In the lab, Si (Fd-3m) shows a defect level above the valence band of 0.34 eV (for Pd, acceptor, atomic configuration uncertain, Hall effect or DLTS) and a defect level below the conduction band of 0.21 eV (for Pd, acceptor, substitutional). According to DD-RSH-CAM, substitutional Pd (Pd_Si) in silicon (Si) (remark: less sure for a partly filled d or f shell) has a trap level Et − Ev (0/-1) of 0.89 eV and a trap depth Ec − Et (0/-1) of 0.20 eV.

According to r2SCAN-D4/SMD//B3LYP-D4, the breaking of the Si-N bond of the SiN_x model cluster Si(NH₂)₃-NHSi(NH₂)₃ by the HF/H₃O⁺ pair in water (1 M pre-complexed etchant, +3 explicit H2O, associative route, alternative to the lowest route found) (remark: this method missed its lab check; ωB97M-V's Si-N barriers are far below those from measured etch rates) has a free energy of activation ΔG_act (25 °C, max. rise from reactants or any prior minimum) of 53.8 kJ/mol.

According to LC-ωPBE-D3(BJ)/SMD//B3LYP-D4, the aqueous oxidation of the Si-H bond of Si(BH3⁻)(SiH3)(OH)-H (a cluster model of silicon with boron) by HO2⁻ (3 additional explicit water molecules, 1 M etchant, stepwise oxidation) (remark: this method missed its lab check; continuum solvation is poor at so high a charge) has a free energy of activation ΔG_act (25 °C, max. rise from reactants or any prior minimum) of 116.7 kJ/mol and a log10 of the Eyring rate constant per bond (s⁻¹) at 25 °C and 1 M etchant of -7.7.

According to r2SCAN+rVV10, the reaction SiHCl3(g) → SiHCl2* + Cl* (dissociative adsorption) at the two atoms of one dimer (bare Si and bare Si) on H-terminated Si(001)-(2×1) apart from the reaction site, with one subsurface Ge atom directly below the reaction site (periodic surface cell, 2.36 nm²) (remark: not checked against measurements) has an energy of adsorption before reaction, with negative values for bound states of -0.33 eV and an energy change on going from the separated reactants to the product of -2.41 eV.